DFT results

crystal  symmetry  method  Voigt–Reuss–Hill shear modulus [GPa]  modulus of elasticity (Hill average) [GPa]  C$_{11}$ [GPa]  C$_{12}$ [GPa]  C$_{13}$ [GPa]  C$_{33}$ [GPa]
Cd4HgSSe4  R3m  Stillinger-Weber (force field)  29.90  75.85  97.53  34.64  31.61  100.9